DFT results

Formula & Space group & System & Functional & Remark & Result \\
\hline
monoclinic gallium(III) oxide & - & N-on-O substitution paired with a N-on-O substitution (NO–NO), minimum-energy configuration at every charge state & HSE06 hybrid DFT & not checked against measurements & Ω_rel at q = 0 2.4 Å^3; slope of the defect formation energy versus biaxial strain in the (001) plane (tensile positive) for charge state 0 -188 meV/%; slope of defect formation energy vs. axial tensile strain, uniaxial stress in the [100] direction, q = 0 -86 meV/% \\
Au & Fm-3m & Pd on Au's site & r2SCAN meta-GGA & - & point-defect relaxation volume from a 216-site supercell calculation -3.0 Å^3; d_min(defect–Au) 2.89 Å; Bader charge of the Pd defect atom 0.08 e \\
magnesium oxide (MgO) & Fm-3m & Nb-on-Mg substitution (NbMg), minimum-energy configuration at every charge state & HSE06 hybrid DFT & not checked against measurements & trace of the relaxation volume tensor for q = +2, E_F at the VBM 8.0 Å^3; V_rel (q = +2, E_F = CBM) 28.7 Å^3 \\
cobalt monosilicide (CoSi) & P213 & W-on-Co substitution (WCo) & r2SCAN meta-GGA & - & point-defect relaxation volume from a 216-site supercell calculation 11.2 Å^3; d_min(defect–Si) 2.36 Å; off-center displacement of the W defect atom 0.06 Å; Bader charge of the W defect atom -0.06 e \\
monoclinic zirconium dioxide & - & native Zr interstitial (Zr_i), minimum-energy configuration at every charge state & r2SCAN meta-GGA & not checked against measurements & trace of the relaxation volume tensor for q = +2, E_F at the VBM 16.1 Å^3; V_rel (q = +2, E_F = CBM) 16.4 Å^3; formation energy shift per percent of tensile biaxial (001) strain, q = +2, at E_F = E_V -151 meV/%; formation energy change per unit tensile strain under [100] uniaxial stress, q = +2, E_F at the valence band maximum -10 meV/% \\
rhodium aluminide (RhAl) & Pm-3m & interstitial N atom (N_i), most favorable position, N surrounded by 2 Rh and 4 Al atoms & r2SCAN meta-GGA & rough, from a coarse k-mesh & trace of the relaxation volume tensor 10.4 Å^3 \\
zinc-blende gallium arsenide & - & Ga vacancy paired with the As vacancy (VGa–VAs), minimum-energy configuration at every charge state & HSE06 hybrid DFT & - & trace of the relaxation volume tensor for q = -2, E_F at the VBM -24.7 Å^3; V_rel (q = -2, E_F = CBM) -62.2 Å^3; minimum dE_f/dε over defect orientations for biaxial tensile strain in the (001) plane, q = -2, E_F at the VBM 93 meV/%; maximum dE_f/dε over defect orientations for biaxial tensile strain in the (001) plane, q = -2, E_F at the VBM 197 meV/%; strain derivative of the defect formation energy for uniaxial stress along [110] (tensile strain positive), charge state -2, E_F at the VBM, minimum over defect orientations 40 meV/%; max. dE_f/dε over orientations (uniaxial stress ∥ [110], tensile ε > 0, q = -2, E_F = E_VBM) 150 meV/% \\
diamond cubic Si & Fd-3m & interstitial Ta, in the lowest form on its migration path & HSE06 hybrid DFT & the same calculation in r2SCAN missed its lab check & trace of the relaxation volume tensor for q = +1, E_F at the VBM 8.9 Å^3; V_rel (q = +1, E_F = CBM) 6.1 Å^3 \\
fluorite-type cobalt disilicide & Fm-3m & Co vacancy paired with a Zn-on-Co substitution (VCo–ZnCo), in the lowest-energy configuration along its migration path & RPBE & not checked against measurements & trace of the relaxation volume tensor 2.8 Å^3 \\
C16 copper dialuminide & - & In-on-Al substitution (InAl) & DFT (PBEsol) & not checked against measurements & trace of the relaxation volume tensor 7.3 Å^3; slope of the defect formation energy versus biaxial strain in the (001) plane (tensile positive) -68 meV/%; strain derivative of the defect formation energy under uniaxial tension along [100] -22 meV/% \\
IGZO (InGaZnO4) & P2/m & Si-on-Ga substitution (SiGa), cation-ordered supercell, global-minimum configuration found per charge state & r2SCAN meta-GGA & not checked against measurements & trace of the relaxation volume tensor for q = +1, E_F at the VBM -0.7 Å^3; V_rel (q = +1, E_F = CBM) 2.4 Å^3; formation energy shift per percent of tensile biaxial (001) strain, q = +1, at E_F = E_V 166 meV/%; formation energy change per unit tensile strain under [100] uniaxial stress, q = +1, E_F at the valence band maximum 31 meV/% \\
B2 nickel monoaluminide & - & Ge-on-Al substitution (GeAl) & DFT (PBEsol) & not checked against measurements & trace of the relaxation volume tensor 0.5 Å^3; slope of the defect formation energy versus biaxial strain in the (001) plane (tensile positive) -4 meV/%; strain derivative of the defect formation energy under uniaxial tension along [100] -1 meV/% \\